[GGA-PBEsol] Sn₃SSe₅, 2D sheet, both in-plane lattice constants changed by +1% (remark: doubtful): CBM depth below vacuum = 5.3 eV
[HSE06@PBE] tungsten ditelluride, 2D sheet, both in-plane lattice constants changed by +3%: CBM depth below vacuum = 3.6 eV
[WC] PbSnO₂, 2D sheet, both in-plane lattice constants changed by +1.6%: CBM depth below vacuum = 1.9 eV
[rVV10] SnO2, sheet: CBM depth below vacuum = 5.8 eV
[HSE06 hybrid DFT] YSb3Te6, sheet (remark: doubtful): CBM depth below vacuum = 4.3 eV
[HSE06 hybrid DFT] ordered W₀.₅Mo₀.₅S₂, 2D sheet: CBM depth below vacuum = 4.1 eV
[GGA-PBE] ZrSSe, sheet, on the lattice of PtSSe: CBM depth below vacuum = 5.2 eV
[DFT-LDA] tin monoxide, 2D sheet, +2.25% in-plane uniaxial strain perpendicular to the shortest lattice vector: CBM depth below vacuum = 2.7 eV
[SCAN] Pb4S2SeTe, sheet (remark: doubtful): CBM depth below vacuum = 3.0 eV
[GGA-PBEsol] BiSbS₃, 2D sheet (remark: doubtful): CBM depth below vacuum = 5.4 eV
[PBE0@PBE] gallium(II) sulfide, 2D sheet: CBM depth below vacuum = 3.2 eV
[r2SCAN meta-GGA] CrSBr, sheet, +2.4% uniaxial strain in its plane, at right angles to a shortest lattice vector, other dimensions held: CBM depth below vacuum = 5.7 eV